First-principles data

With DFT (r2SCAN), we obtain for Al replacing Ti at the (011) twin boundary of C54-type TiSi2 (0.88 solute atoms per nm², with a the shortest axis and c the longest) a minimum Al–Si separation of 2.70 Å, a minimum Al–Ti separation of 2.99 Å, a Q_Bader of solute Al of 1.64 e and a change in grain boundary normal expansion with respect to the clean boundary of 0.01 Å.